Simulation summary

Fe3CoCu2 (Pmma, #51) was studied in r²SCAN, where its formation energy equals -0.02 eV per atom.
The (011) surface of La8RuTa7O31N (P1) was studied in r²SCAN, where its surface energy equals 1.19 J/m².
Within r²SCAN+rVV10, KSc3O5 (Cmcm, #63) is found to have a formation energy of -3.48 eV per atom.
Within HSE06, FeTi3O7 (P-1, #2) is found to have a theoretical band gap of 1.69 eV.
The (01-11) surface of AlTi6O3 (P-3m1) was studied in r²SCAN, where its work function equals 3.66 eV.
Within r²SCAN, a (11-21) slab of LaPdIn (P-62m, #189) is found to have a surface energy of 0.96 J/m².
Within r²SCAN, a neutral missing Cu atom in CuGaSi2As4 (I-42m, #121) is found to have a change of the net moment by a vacancy of 0.00 μB.
Within r²SCAN, Ba3AgCu2S3F3 (Pmmn, #59) is found to have a density of 5.60 g/cm³, an energy above competing phases of 19 meV/atom and a cohesive energy of 4.62 eV/atom.
CaPbGeO4 (Pnma, #62) was studied in HSE06, where its theoretical band gap equals 4.16 eV.
SrSn2O3 (Pcca) was studied in HSE06, where its theoretical least direct gap equals 3.00 eV.
Within r²SCANh, Ca15Zn4BeO20 (P1, #1) is found to have an energy above competing phases of 96 meV/atom.
PaCo2Si2 (I4/mmm, #139) was studied in r²SCAN, where its largest atomic moment equals 0.93 μB, its magnetisation equals 0.18 T, its size of the spin polarisation at Fermi level equals 25 % and its lead of parallel spins over the best other order equals 28 meV per magnetic atom.
Within r²SCAN, NbNiSi (Pnma, #62) is found to have a shear modulus of 105 GPa and a Young's modulus of 272 GPa.
Within r²SCAN, the (10-10) surface of Li2Ca11Mg21Ge2O36 (P3m1) (remark: may be polar) is found to have a surface energy of 1.77 J/m².
AgCuSnTe3 (P21/m, #11) was studied in r²SCAN+rVV10, where its density equals 7.15 g/cm³, its energy above competing phases equals 84 meV/atom, its cohesive energy equals 3.13 eV/atom and its states at Fermi level equals 0.46 per eV per atom.
Within r²SCAN, a (11-20) slab of GaAl2GeSiAs3 (R3m, #160) is found to have an ionization energy of 5.20 eV.